{"formula": "PaScRu2", "sg": "Fm-3m", "xc": "r2SCAN", "E_form [eV atom⁻¹]": -0.54}
{"formula": "cubic KMoO3", "sg": "Pm-3m, No. 221", "xc": "rev-vdW-DF2", "mean atomic volume [Å³/atom]": 12.1}
{"formula": "MgSO4", "sg": "I-4", "case": "start: r²SCAN", "xc": "G0W0@r2SCAN", "smallest direct quasiparticle gap from G0W0 on top of r2SCAN [eV]": 9.84, "offset of the smallest direct gap above the band gap in G0W0 starting from r2SCAN [eV]": 0.00}
{"formula": "KCu3S2", "sg": "C2/m", "xc": "HSE06", "magnetic moment [μ_B/atom]": 0.00}
{"formula": "orthorhombic TiVMn", "sg": "Imma, No. 74", "xc": "PBEsol", "E_form [eV atom⁻¹]": -0.23}
{"formula": "tetragonal LaCo4B4", "sg": "P4_2/n, No. 86", "xc": "PBE", "shear modulus [GPa]": 110.5, "E [GPa]": 281}
{"formula": "tetragonal CaLaMn2Ge2", "sg": "P4mm, No. 99", "xc": "PBE", "E_form [eV atom⁻¹]": -0.43}
{"formula": "cubic ScVCrSn", "sg": "F-43m, No. 216", "xc": "r2SCAN+rVV10", "mean atomic volume [Å³/atom]": 17.9}
{"formula": "tetragonal TiMn2Ge2", "sg": "I4/mmm, No. 139", "xc": "r2SCAN", "energy advantage of parallel spin alignment over the best alternative arrangement [meV per magnetic atom]": 44}
{"formula": "rhombohedral Tm2Ag5In", "sg": "R-3m, No. 166", "case": "treated as non-magnetic", "xc": "PBE", "incompressibility [GPa]": 80}
{"formula": "orthorhombic LuCu2ScS4", "sg": "Pmc2_1, No. 26", "xc": "r2SCAN", "density [g/cm³]": 5.21, "energy above the convex hull of competing phases [meV/atom]": 10, "cohesive energy [eV atom⁻¹]": 5.01}
{"formula": "orthorhombic Hf2VO6", "sg": "Fdd2, No. 43", "xc": "PBE", "density [g/cm³]": 7.00, "energy above the convex hull of competing phases [meV/atom]": 93, "cohesive energy [eV atom⁻¹]": 7.11, "electronic DOS g(E_F) [per eV per atom]": 0.20}